Calculated properties

Within PET-OMat-S (machine-learned potential), Mn₃Zn₂In (P4/mmm, #123) is found to have a lowest zone-center optical phonon frequency (negative if imaginary) of 84.85 1/cm.

ScYAlN₃ (P3m1, #156) was studied in PET-OMAD-S (machine-learned potential), where its lowest zone-center optical phonon frequency (negative if imaginary) equals 77.58 1/cm.